DFT results

Task: estimate the r²SCAN result for Sr$_6$CaBi$_2$F$_{10}$ [No. 65].
Answer: width of the transparency window above the lowest plasmon 1.71 eV, spectral width of the hyperbolic region 1.96 eV, chroma 72, CIELAB lightness 69, a* (CIE 1976 L*a*b*) 19 and CIELAB yellow-blue coordinate b* 69

Task: estimate the r2SCAN+rVV10 result for LiMg$_8$Cu$_8$Sn$_4$Ge$_4$ [No. 216].
Answer: width of the transparency window above the lowest plasmon 0.00 eV, spectral width of the hyperbolic region 0.00 eV, chroma 37, CIELAB lightness 53, a* (CIE 1976 L*a*b*) 18 and CIELAB yellow-blue coordinate b* -33

Q: What does r2SCAN+rVV10 give for Sr$_3$NdO$_4$ [No. 221]?
A: The width of the transparency window above the lowest plasmon is 2.71 eV, the spectral width of the hyperbolic region is 0.00 eV, the chroma is 69, the CIELAB lightness is 46, the a* (CIE 1976 L*a*b*) is 38 and the CIELAB yellow-blue coordinate b* is 57.

Q: What does r²SCAN give for CaLaO2 [Fd-3m]?
A: The width of the transparency window above the lowest plasmon is 0.00 eV, the spectral width of the hyperbolic region is 0.00 eV, the chroma is 53, the CIELAB lightness is 62, the a* (CIE 1976 L*a*b*) is -2 and the CIELAB yellow-blue coordinate b* is 52.

Task: estimate the r²SCAN result for Nd$_{14}$Cu$_2$P$_6$S$_7$ [No. 166].
Answer: width of the transparency window above the lowest plasmon 0.00 eV, spectral width of the hyperbolic region 0.00 eV, chroma 20, CIELAB lightness 46, a* (CIE 1976 L*a*b*) -6 and CIELAB yellow-blue coordinate b* -19

Task: estimate the r²SCAN result for Sm$_8$Bi$_3$O$_9$ [No. 119].
Answer: width of the transparency window above the lowest plasmon 0.63 eV, spectral width of the hyperbolic region 1.72 eV, chroma 41, CIELAB lightness 46, a* (CIE 1976 L*a*b*) 41 and CIELAB yellow-blue coordinate b* -1

Q: What does r²SCAN give for BaAg$_5$ [No. 191]?
A: The width of the transparency window above the lowest plasmon is 0.00 eV, the spectral width of the hyperbolic region is 0.00 eV, the chroma is 8, the CIELAB lightness is 88, the a* (CIE 1976 L*a*b*) is -1 and the CIELAB yellow-blue coordinate b* is 8.

Task: estimate the r²SCAN result for CaLu$_3$CO$_3$ [No. 221].
Answer: width of the transparency window above the lowest plasmon 0.00 eV, spectral width of the hyperbolic region 0.00 eV, chroma 14, CIELAB lightness 44, a* (CIE 1976 L*a*b*) -7 and CIELAB yellow-blue coordinate b* -12